formula & symmetry & system & functional & remark & result \\
\hline
the reaction Si3H8* → SiH3SiH2* + SiH3* on Si-terminated NiSi2(111) precovered with 1.7 PF3 per nm² & - & 1.15 nm² cell & optB88-vdW//rev-vdW-DF2 & the same calculation in rev-vdW-DF2 missed its lab check on clean surfaces' barriers; only an estimate, as no saddle converged & forward activation barrier from the adsorbed reactant 0.94 eV; TS energy shift, covered minus clean surface, gas-referenced -0.13 eV \\
amorphous In₂O₃ (a-In₂O₃) & - & hydroxyl's O at interstitial H (charge +1) & r²SCAN with half a core hole & such values missed their lab check; a learned potential made the glass; some sites aren't minima in HSE06; some sites include a lasting rearrangement of the glass & O K-edge absorption centroid shift relative to the same atom without the defect, averaged over 29 sites 1.56 eV; O K-edge XANES centroid shift vs. the same atom without the defect (min of 29 sites) 1.15 eV; defect-induced shift of the O K-edge XAS centroid for the same atom (highest of 29 sites) 2.20 eV; 1σ width of the distribution of O K-edge absorption centroid shifts over 29 sites 0.23 eV; average defect-induced shift in the spectral centroid of the O K edge, same atom with and without the defect, for the 6 absorbing sites bonded to 2 In 1.66 eV; average defect-induced shift in the spectral centroid of the O K edge, same atom with and without the defect, for the 22 absorbing sites bonded to 3 In 1.53 eV \\
non-crystalline GeSe₂ & - & reaction Se-Se + CH3OH → Se-OCH3 + H-Se of one molecule with one Se-Se bond, at one 2.35 Å bond picked as typical, with the attacked Se bonded to 1 Se and 1 Ge, and the leaving Se to 1 Se and 1 Ge at an angle of 97° to the bond, before the molecule comes & r²SCAN+rVV10 & a learned potential made the glass & Bader effective charge of the Se being attacked -0.24 e; atoms-in-molecules (AIM) net charge of the leaving selenium -0.24 e \\
single zinc adatom on the chlorine-terminated (111) surface of silicon (one chlorine atom per top-layer atom) & - & - & transition-state theory on rev-vdW-DF2 & the same calculation in r2SCAN+rVV10 missed its lab check on barriers; a barrier under about 0.01 eV isn't resolved; the prefactor is assumed, and may be tenfold off; only a scale, as the barrier is under 3 kT & surface-diffusion hop rate per path, lowest-barrier direction, 25 °C 4.7e+12 s⁻¹; surface-diffusion hop rate per path, lowest-barrier direction, 100 °C 6.3e+12 s⁻¹; surface-diffusion hop rate per path, lowest-barrier direction, 250 °C 9.3e+12 s⁻¹; surface-diffusion hop rate per path, lowest-barrier direction, 400 °C 1.2e+13 s⁻¹ \\
HfC & Fm-3m & iron diffusion via vacancies, on the Hf sublattice, in a pair with one Hf vacancy & DFT-r2SCAN & - & QTAIM charge of Fe in the ground-state configuration 0.97 e; Fe magnetic moment in the lowest-energy configuration 2.94 μ_B; defect relaxation volume in the ground state -3.0 Å^3; minimum Fe-C distance in the ground state 2.08 angstrom \\
amorphous indium-gallium oxide (2:1 In:Ga) & - & 11 non-hydroxyl O atoms (those within 4 Å of the defect) at interstitial H (charge +1; as a hydroxyl; nearest metals Ga at 2.4 Å, In at 2.6 Å, Ga at 2.8 Å, Ga at 2.9 Å and In at 3.0 Å) & DFT-r2SCAN & not checked against measurements; a learned potential made the glass; without the cell's charged background, about 0.2 eV higher per unit of positive charge & site-averaged initial-state O 1s CLBE shift relative to the same sites without the defect 0.16 eV \\
amorphous In-Ga-Zn oxide (In:Ga:Zn = 2:3:1) & - & O atom (bonded to 3 In and 1 Ga; 2.48 Å from the defect) at interstitial H (charge -1; as H on metal; nearest metals Ga at 1.7 Å, In at 2.2 Å, Ga at 2.8 Å, Zn at 2.9 Å and In at 3.0 Å) & LAK on r²SCAN geometries & such values missed their lab check; a learned potential made the glass; usually not the lowest form at this charge; includes a lasting rearrangement of the glass; the sign means little, as η is near 1 & ¹⁷O quadrupolar coupling constant C_Q -2.04 MHz \\
AlN(10-10) with NH₂ and H coadsorbed one per site on all first-layer Al and N atoms respectively & - & band of the rock of CH3 bonded to N (mixed with the rock of CH3 bonded to C; the higher in wavenumber of 2 such; 3 modes per cell) at the reacting site after the step N-H* + Hf(NEtMe)4 → N-Hf(NEtMe)3* + HNEtMe, 0.9 nm² surface cell & r²SCAN+rVV10 & noisy force constants; the product may have lower forms & intensity-weighted centroid of the harmonic frequencies 1233 cm^-1 \\
amorphous In-Ga-Zn-O (In:Ga:Zn = 5:1:3) & - & In atom (neighbours O at 2.07, 2.09, 2.14 and 2.24 Å; H at 1.80 Å; nearest metal Zn at 2.92 Å; 1.8 Å from the defect) at interstitial H (charge -1; as H on metal; nearest metals In at 1.8 Å, In at 1.9 Å, Zn at 2.8 Å, Ga at 2.9 Å and Zn at 3.2 Å) & LAK ΔSCF on r²SCAN geometries & not checked against measurements; a learned potential made the glass; usually not the lowest form at this charge; without the cell's charged background, about 0.2 eV higher per unit of positive charge & ΔBE(In 3d) relative to the In mean in the defect-free film -0.15 eV \\
bulk solid CdF₂ & Fm-3m & etch reaction CdF2(s) + CO(g) → CdF2(CO)(g) & ωB97M-V//r²SCAN+rVV10 & only r2SCAN+rVV10 has a lab check's verdict & overall energy of reaction per atom etched 3.00 eV \\
β-Si₃N₄(0001) with NH₂ and NH coverages of 6.0 and 6.0 nm⁻² & - & band of the N-H stretch of weakly hydrogen-bonded NH bonded to two Si (one mode per cell) at the reacting site before the step N-HfCl3* + N2H4 → N-HfCl2(NHNH2)* + HCl (earlier: HfCl4 binds at N-H and loses Cl as HCl), 1.5 nm² surface cell & DFT-PBEsol & - & avg. bond length (stretching bonds) 1.041 angstrom \\
HfO₂ in the non-polar Pbcn orthorhombic phase with Ca at 3.12% of the cation sites and O vacancies at 1.56% (charge-compensating) plus 3.12% (uncompensated) of the O sites & - & stress-free, Hf₃₁CaO₆₁ SQS supercell, one configuration & DFT-r2SCAN & not checked against measurements & ΔE relative to the polar Pca2_1 phase 62.6 meV per formula unit \\
B transport along the Σ9 (221) symmetric [1-10]-tilt grain boundary in face-centered cubic Rh & - & - & DFT-r2SCAN & this method missed its lab check & diffusion barrier of interstitial B along [1-10] 0.37 eV; diffusion barrier of interstitial B along [11-4] 2.43 eV \\
amorphous gallium zinc oxide (5:1 Ga:Zn) with one O replaced by N & - & O site originally coordinated by two Ga (1.81, 1.92 Å) and one Zn (2.02 Å), Fermi level at the CBM, referenced to ½N₂ and ½O₂ & DFT-r2SCAN & a learned potential made the glass; not checked against measurements, and a related check on crystals missed; one site in one model & charged-state formation energy (q = +1) 5.80 eV; charged-state formation energy (q = -1) 3.31 eV \\
4H-SiC & P6₃mc & vanadium replacing silicon complexed with scandium replacing silicon, 4H polytype, charge +1, spin 1/2, on the quasi-cubic site of Si and the quasi-cubic site of Si, about C1 symmetry, nucleus: Si with 4 C at 1.86 to 1.88 Å, 1.86 Å from the atom with the most spin, mean of 2 alike & DFT-HSE06 & the isotropic part lacks core polarization & ²⁹Si isotropic hyperfine coupling constant 28.6 MHz; anisotropic ²⁹Si hyperfine constant b (A∥ = a + 2b) -0.61 MHz \\
Hf substituting for one Mo atom in the first layer of the Mo(111) surface & - & - & RPBE on rescaled rev-vdW-DF2 geometries & the same calculation in rev-vdW-DF2 missed its lab check on pure metals & ΔE_sub (Hf from Hf(s), Mo to Mo(s)) -0.72 eV; segregation energy E_seg with respect to the same type of site at a depth of 5.2 Å (negative if this site is favoured) -0.65 eV \\